DFT results

| Crystal | Symmetry | Case | Functional | Result |
|---|---|---|---|---|
| Ti2Ta2C3 | P-1 | - | MS-PBEl | theoretical energy gap 0.00 eV |
| Al4CuNiCo2 | #38 | indium replacing aluminum (In(Al)) (site 1 of 2), 1 of 16 replaced | optB88-vdW | average DOS within approximately ±0.4 eV of the Fermi level 0.503 states/eV per atom |